DFT results

Task: estimate the r²SCAN+rVV10 shifted to the HSE06 gap result for TlRbSiTe2S in C2/m.
Answer: refractive index at long wavelengths 2.52, electronic permittivity 6.34, refractive index at 589 nm 2.83, birefringence at long wavelengths 0.162, birefringence at 589 nm 0.128 and onset of direct absorption at 1 per μm 2.39 eV

Task: estimate the r²SCAN shifted to the HSE06 gap result for InSrRaSbO6 in F-43m.
Answer: refractive index at long wavelengths 1.96, electronic permittivity 3.86, refractive index at 589 nm 2.01, onset of direct absorption at 1 per μm 3.09 eV, theoretical onset above band gap 0.45 eV and onset of direct absorption at 10 per μm 5.22 eV

Task: estimate the r²SCAN+rVV10 shifted to the HSE06 gap result for ordered Hg0.5Cd0.5Te in P-4m2.
Answer: refractive index at long wavelengths 3.10, electronic permittivity 9.58, refractive index at 589 nm 3.43, birefringence at long wavelengths 0.015, birefringence at 589 nm 0.024 and onset of direct absorption at 1 per μm 0.76 eV

Task: estimate the r²SCAN shifted to the HSE06 gap + SOC result for Bi2Ba2O2Te3 in C2/m.
Answer: refractive index at long wavelengths 3.56, electronic permittivity 12.7, refractive index at 589 nm 4.40, birefringence at long wavelengths 1.650, birefringence at 589 nm 3.109 and onset of direct absorption at 1 per μm 1.06 eV

Q: What does r²SCAN+rVV10 shifted to the HSE06 gap give for C5H9N2O8Yb in C222_1?
A: The refractive index at long wavelengths is 1.53, the electronic permittivity is 2.36, the refractive index at 589 nm is 1.55, the birefringence at long wavelengths is 0.052, the birefringence at 589 nm is 0.054 and the Abbe number is 69.

Q: What does r²SCAN shifted to the HSE06 gap give for ordered W0.5Mo0.5O3 in R3m?
A: The refractive index at long wavelengths is 2.28, the electronic permittivity is 5.18, the refractive index at 589 nm is 2.38, the birefringence at long wavelengths is 0.241, the birefringence at 589 nm is 0.276 and the Abbe number is 16.

Task: estimate the r²SCAN shifted to the HSE06 gap result for LiKCN2 in P2/c.
Answer: refractive index at long wavelengths 1.74, electronic permittivity 3.03, refractive index at 589 nm 1.77, birefringence at long wavelengths 0.276, birefringence at 589 nm 0.301 and Abbe number 34

Q: What does r²SCAN+U+rVV10 shifted to the HSE06 gap give for Cr2LiCs3Br9 in P-3m1?
A: The refractive index at long wavelengths is 2.88, the electronic permittivity is 8.28, the refractive index at 589 nm is 1.99, the birefringence at long wavelengths is 1.498, the birefringence at 589 nm is 1.013 and the onset of direct absorption at 1 per μm is 0.48 eV.

Q: What does r²SCAN shifted to the HSE06 gap give for YBiB2O6 in R-3?
A: The refractive index at long wavelengths is 1.93, the electronic permittivity is 3.72, the refractive index at 589 nm is 1.97, the birefringence at long wavelengths is 0.070, the birefringence at 589 nm is 0.077 and the Abbe number is 33.

Task: estimate the r²SCAN+rVV10 shifted to the HSE06 gap result for RbBBr4 in Cmcm.
Answer: refractive index at long wavelengths 1.71, electronic permittivity 2.93, refractive index at 589 nm 1.74, birefringence at long wavelengths 0.011, birefringence at 589 nm 0.011 and Abbe number 40

Task: estimate the r²SCAN shifted to the HSE06 gap result for Sc2O(TeO3)2 in C2/c.
Answer: refractive index at long wavelengths 1.99, electronic permittivity 3.95, refractive index at 589 nm 2.04, birefringence at long wavelengths 0.044, birefringence at 589 nm 0.046 and Abbe number 28

Task: estimate the r²SCAN shifted to the HSE06 gap result for Tl3NaF6 in Fm-3m.
Answer: refractive index at long wavelengths 1.75, electronic permittivity 3.05, refractive index at 589 nm 1.78, Abbe number 31, onset of direct absorption at 1 per μm 4.87 eV and theoretical onset above band gap 0.00 eV

Q: What does r²SCAN+rVV10 shifted to the HSE06 gap give for C10H24Cl3CuN in P-1?
A: The refractive index at long wavelengths is 1.65, the electronic permittivity is 2.71, the refractive index at 589 nm is 1.68, the birefringence at long wavelengths is 0.102, the birefringence at 589 nm is 0.137 and the Abbe number is 22.

Q: What does r²SCAN+rVV10 shifted to the HSE06 gap give for ScRbGeTe3 in P2_1/m?
A: The refractive index at long wavelengths is 3.05, the electronic permittivity is 9.29, the refractive index at 589 nm is 3.38, the birefringence at long wavelengths is 0.742, the birefringence at 589 nm is 0.558 and the onset of direct absorption at 1 per μm is 1.34 eV.

Q: What does r²SCAN+rVV10 shifted to the HSE06 gap give for H3O4SCl in Pnma?
A: The refractive index at long wavelengths is 1.60, the electronic permittivity is 2.56, the refractive index at 589 nm is 1.61, the birefringence at long wavelengths is 0.047, the birefringence at 589 nm is 0.053 and the Abbe number is 59.

Q: What does r²SCAN+U shifted to the HSE06 gap give for Rb2Mn(SO4)F3 in P21/c?
A: The refractive index at long wavelengths is 1.54, the electronic permittivity is 2.38, the refractive index at 589 nm is 1.56, the birefringence at long wavelengths is 0.057, the birefringence at 589 nm is 0.068 and the Abbe number is 46.

Task: estimate the r²SCAN+rVV10 shifted to the HSE06 gap result for C22H18F4I2N2S2 in P-1.
Answer: refractive index at long wavelengths 1.85, electronic permittivity 3.44, refractive index at 589 nm 1.92, birefringence at long wavelengths 0.320, birefringence at 589 nm 0.359 and Abbe number 18

Q: What does r²SCAN shifted to the HSE06 gap give for RbPa(BO3)2 in C2/c?
A: The refractive index at long wavelengths is 1.71, the electronic permittivity is 2.92, the refractive index at 589 nm is 1.73, the birefringence at long wavelengths is 0.085, the birefringence at 589 nm is 0.090 and the Abbe number is 42.

Task: estimate the r²SCAN+rVV10 shifted to the HSE06 gap result for Ga2TeSeS in Cc.
Answer: refractive index at long wavelengths 2.87, electronic permittivity 8.24, refractive index at 589 nm 3.23, birefringence at long wavelengths 0.212, birefringence at 589 nm 0.302 and onset of direct absorption at 1 per μm 1.22 eV

Task: estimate the r²SCAN shifted to the HSE06 gap result for TiPbLi2O4 in Pmn2_1.
Answer: refractive index at long wavelengths 2.07, electronic permittivity 4.27, refractive index at 589 nm 2.13, birefringence at long wavelengths 0.030, birefringence at 589 nm 0.034 and Abbe number 23

Task: estimate the r²SCAN shifted to the HSE06 gap result for Rb2NaPu3O12 in R-3m.
Answer: refractive index at long wavelengths 2.14, electronic permittivity 4.59, refractive index at 589 nm 2.32, birefringence at long wavelengths 0.202, birefringence at 589 nm 0.372 and onset of direct absorption at 1 per μm 2.87 eV

Q: What does r²SCAN+U shifted to the HSE06 gap give for WNdBa2O6 in C2/m?
A: The refractive index at long wavelengths is 2.19, the electronic permittivity is 4.81, the refractive index at 589 nm is 2.32, the birefringence at long wavelengths is 0.037, the birefringence at 589 nm is 0.131 and the onset of direct absorption at 1 per μm is 2.50 eV.

Q: What does r²SCAN shifted to the HSE06 gap give for InAuBa2O4 in P4/mmm?
A: The refractive index at long wavelengths is 2.07, the electronic permittivity is 4.28, the refractive index at 589 nm is 2.14, the birefringence at long wavelengths is 0.107, the birefringence at 589 nm is 0.129 and the Abbe number is 20.

Task: estimate the r²SCAN+rVV10 shifted to the HSE06 gap result for ZnScInTe3 in Cmcm.
Answer: refractive index at long wavelengths 3.39, electronic permittivity 11.5, refractive index at 589 nm 4.32, birefringence at long wavelengths 0.071, birefringence at 589 nm 0.289 and onset of direct absorption at 1 per μm 1.57 eV